Computed values

zinc-blende GaAs [F-43m], F on As's site, charge +1, spin 1/2, about Cs symmetry, nucleus: As with 4 Ga at 2.44 to 2.46 Å, 2.45 Å from the atom with the most spin, mean of 2 alike by r²SCAN on HSE06 geometries (remark: this charge is never the stable one) -> ⁷⁵As NQCC 17.3 MHz, site spin magnetisation (Voronoi-cell integration) 0.057 electrons
alpha-quartz silica, point defect As_Si, charge 0, spin 1/2, about C2 symmetry, nucleus: As with 4 O at 1.74 to 1.82 Å, part of the defect and with the most spin by DD-PBE0 on HSE06 geometries (remark: this charge is never the stable one) -> ⁷⁵As NQCC -85.6 MHz, site spin magnetisation (Voronoi-cell integration) 0.412 electrons
4H-silicon carbide, O_i–As_Si pair, 4H polytype, charge 0, spin 1/2, on the quasi-cubic site of Si, about C1 symmetry, nucleus: As with 4 C at 1.89 to 1.92 Å, part of the defect, 3.66 Å from the atom with the most spin by DD-PBE0 on HSE06 geometries (remark: this charge is never the stable one; probably depends on the cell's size) -> ⁷⁵As NQCC -27.0 MHz, site spin magnetisation (Voronoi-cell integration) 0.009 electrons
diamond cubic silicon, C_i–As_Si pair, charge 0, spin 1/2, about Cs symmetry, nucleus: As with 1 C at 1.90 Å and 2 Si at 2.34 Å, part of the defect, 1.9 Å from the atom with the most spin by r²SCAN on HSE06 geometries (remark: sensitive to the k-mesh) -> ⁷⁵As NQCC -98.2 MHz, site spin magnetisation (Voronoi-cell integration) -0.009 electrons